rev-vdW-DF2 run on MoOCl₄ on clean NiAl(110), non-dissociative adsorption, θ = 1.08 nm⁻² (remark: at best metastable, as a reacted form is lower in r2SCAN+rVV10) finished: shortest Mo(adsorbate)-Ni(surface) bond length = 2.56 angstrom